First-principles data

- amorphous P2O5 on SiGe: dielectric-dependent PBE0 (remark: a learned potential made the glass; this method failed its lab check) calculated electronic band gap of the insulating layer 8.908 eV
- amorphous Hf0.6Si0.4O1.22N0.52 in contact with 1L WSe2: dielectric-dependent PBE0 (remark: a learned potential made the glass; this method failed its lab check) calculated electronic band gap of the insulating layer 5.155 eV
- amorphous Dy0.8Si0.2O1.6 in contact with SiGe: dielectric-dependent PBE0 (remark: a learned potential made the glass; this method failed its lab check; 4f levels left out) calculated electronic band gap of the insulating layer 6.121 eV
- amorphous In0.8Ta0.2O1.7 on AlGaAs2: dielectric-dependent PBE0 (remark: a learned potential made the glass; this method failed its lab check) calculated electronic band gap of the insulating layer 3.548 eV
- amorphous Lu0.9Ca0.1O1.45 in contact with 4H-SiC: dielectric-dependent PBE0 (remark: a learned potential made the glass) calculated electronic band gap of the insulating layer 5.537 eV
- amorphous Ta0.9Al0.1O1.75N0.44 in contact with Si: dielectric-dependent PBE0 (remark: a learned potential made the glass; this method failed its lab check) calculated electronic band gap of the insulating layer 4.348 eV
- amorphous Si0.7Nb0.3O2.15 on 4H-SiC: dielectric-dependent PBE0 (remark: a learned potential made the glass) calculated electronic band gap of the insulating layer 7.559 eV
- amorphous Y0.9Ta0.1O1.6 in contact with 1L MoSe2: dielectric-dependent PBE0 (remark: a learned potential made the glass; this method failed its lab check) calculated electronic band gap of the insulating layer 5.731 eV
- amorphous Sn0.8Si0.2O2 in contact with GaN: dielectric-dependent PBE0 (remark: a learned potential made the glass) calculated electronic band gap of the insulating layer 4.065 eV
- amorphous HfO1.22N0.52 in contact with 1L WSe2: dielectric-dependent PBE0 (remark: a learned potential made the glass; this method failed its lab check) calculated electronic band gap of the insulating layer 4.308 eV
- amorphous Al0.7Zn0.3O1.35 in contact with 4H-SiC: dielectric-dependent PBE0 (remark: a learned potential made the glass) calculated electronic band gap of the insulating layer 6.051 eV
- amorphous Ta2O5 in contact with 1L MoS2: dielectric-dependent PBE0 (remark: a learned potential made the glass; this method failed its lab check) calculated electronic band gap of the insulating layer 5.679 eV
- amorphous Sc0.9Sr0.1O1.45 on Si: dielectric-dependent PBE0 (remark: a learned potential made the glass; this method failed its lab check) calculated electronic band gap of the insulating layer 5.912 eV
- amorphous Hf0.6B0.4O1.8 in contact with 4H-SiC: dielectric-dependent PBE0 (remark: a learned potential made the glass) calculated electronic band gap of the insulating layer 7.011 eV
- amorphous Ga0.9Er0.1O1.09N0.27 in contact with GaN: dielectric-dependent PBE0 (remark: a learned potential made the glass; 4f levels left out) calculated electronic band gap of the insulating layer 3.889 eV
- amorphous Sc2O3 on InSb: dielectric-dependent PBE0 (remark: a learned potential made the glass; this method failed its lab check) calculated electronic band gap of the insulating layer 5.777 eV
- amorphous CaO in contact with 1L MoSe2: dielectric-dependent PBE0 (remark: a learned potential made the glass; this method failed its lab check) calculated electronic band gap of the insulating layer 4.768 eV